At the DFT-r2SCAN level, a Zn atom (bonded to 4 O; 3.90 Å from the defect) at interstitial H (charge -1; as H on metal; nearest metals Zn at 1.7 Å, Zn at 1.7 Å, Ga at 2.9 Å, Zn at 3.2 Å and Zn at 3.2 Å) in amorphous Ga-Zn mixed oxide with a molar Ga-to-Zn ratio of 1:5 (remark: such values missed their lab check; a learned potential made the glass; usually not the lowest form at this charge) shows a C_Q(⁶⁷Zn) of -14.6 MHz and a quadrupolar asymmetry of 0.63.

At the HSE06 (partly with r2SCAN force constants) + T-matrix and Boltzmann transport level, Au on Zn's site in wurtzite ZnO [P63mc] (charge +1, Au relaxed off the site, no free-carrier scattering, 1e20 defects/cm³) (remark: the same calculation in r2SCAN missed its lab check on dopants that give free carriers; the defect's scattering is probably a little low) shows a defect contribution to the mean phonon scattering rate at 1.5 THz of 20 ns⁻¹, a defect contribution to the mean phonon scattering rate at 2 THz of 130 ns⁻¹, a defect contribution to the mean phonon scattering rate at 3 THz of 54 ns⁻¹ and a defect contribution to the mean phonon scattering rate at 4 THz of 57 ns⁻¹.

According to r2SCAN+rVV10, β-Si<sub>3</sub>N<sub>4</sub>(10-10) with 4.5 NH<sub>2</sub> and 4.5 NH per nm², after replacing 4.5 NH<sub>2</sub> per nm² by F (1.32 nm² cell) has a ⟨q<sub>Bader</sub>⟩ before modification, surface Si sites taking up 1 added F of 3.21 e, a mean QTAIM (Bader) atomic charge of surface Si in the modified surface, 1 added F attached of 3.26 e, a mean interatomic distance, prior to modification, along the Si–N back bonds that stay intact, for surface Si binding 1 added F of 1.733 Å and a mean d(Si–N) of intact back bonds, post-modification, surface Si with 1 added F of 1.720 Å.

According to r2SCAN+rVV10, Pca2₁ ZrO<sub>2</sub> with 6.25% Er on cation sites, compensated by vacancies on 1.56% of O sites (clamped to the polar phase's (111) plane at +2% biaxial strain, in its own lowest orientation, one quasi-random Zr30Er2O63 cell) has an effective coordination number around Er of 6.4, an average bond length l<sub>av</sub> of Er of 2.268 Å, an effective coordination number around Zr of 6.5, an average bond length l<sub>av</sub> of Zr of 2.151 Å, an effective coordination number around O of 3.3 and an average bond length l<sub>av</sub> of O of 2.156 Å.

At the DD-PBE0 on HSE06 geometries level, Mg on Hf's site next to Si on Hf's site in HfO2 [Pca21] (charge -3, spin 1/2, about C1 symmetry, nucleus: Mg with 6 O at 2.11 to 2.27 Å, part of the defect, 3.19 Å from the atom with the most spin) (remark: the electron may be partly the host's own; the sign means little, as η is near 1) shows a ²⁵Mg quadrupolar coupling constant C<sub>Q</sub> of 4.40 MHz.

According to LAK on r2SCAN geometries, an O atom (bonded to 4 In; 3.24 Å from the defect) at interstitial H (charge +1; as a hydroxyl; nearest metals Ga at 2.4 Å, Ga at 2.6 Å, Ga at 2.6 Å, In at 2.6 Å and In at 2.9 Å) in amorphous phase of In-Ga-Zn-O with 3:2:1 cation stoichiometry (remark: such values missed their lab check; a learned potential made the glass) has a ¹⁷O NMR quadrupolar coupling parameter C_Q of 3.49 MHz.

According to r2SCAN+rVV10//rev-vdW-DF2, the reaction Ru(CO)4(g) + Al(CH3)3(g) → RuAl(s) + 3/2 C2H6(g) + 4 CO(g) (remark: this method missed its lab check, putting depositions too far uphill) has an electronic contribution to the reaction energy of -0.32 eV, a ΔG at 200 °C with each gas at 1 bar of -2.26 eV, a ΔG at 300 °C with each gas at 1 bar of -2.65 eV and a ΔG at 400 °C with each gas at 1 bar of -3.03 eV.

According to DFT-HSE06, a Si vacancy with added 2 H near the interface of pseudomorphic Si0.5Ge0.5 on Si(001) (3.4 Å into the Si from interface 1) (remark: one site in one model; not checked against measurements) has an energy required to remove 2 H as free atoms, with the charge staying at 0 of 6.10 eV, an energy required to remove 2 H as free atoms, with the charge staying at -2 of 5.47 eV, a binding energy relative to 2 atomic H (positive if bound), E<sub>F</sub> = 0 at the Si<sub>0.5</sub>Ge<sub>0.5</sub> VBM of 6.10 eV, an energy released on binding 2 free H atoms, E<sub>F</sub> at mid-gap of Si<sub>0.5</sub>Ge<sub>0.5</sub> of 5.94 eV and an E<sub>b</sub>(2 H), free-atom reference, positive if bound, E<sub>F</sub> at E<sub>C</sub>(Si<sub>0.5</sub>Ge<sub>0.5</sub>) of 5.53 eV.